Calculated properties

Compound, Symmetry, System, Theory, ¹³C hyperfine tensor eigenvalue with the smallest absolute value [MHz], Intermediate-magnitude principal value of the ¹³C hyperfine tensor [MHz], ¹³C hyperfine tensor eigenvalue with the largest absolute value [MHz], Core-polarization correction to the ¹³C Fermi-contact hyperfine coupling [MHz]
4H-SiC, P63mc, "Mg on Si's site next to a vacancy of C, 4H polytype, charge +1, spin 1/2, on the hexagonal site of Si and the quasi-cubic site of C, about C1 symmetry, nucleus: C with 4 Si at 1.88 to 1.89 Å, 2.91 Å from the atom with the most spin, the 3rd highest in isotropic coupling's size of 3 such", HSE06, 5.67, 5.93, 23.7, -6.40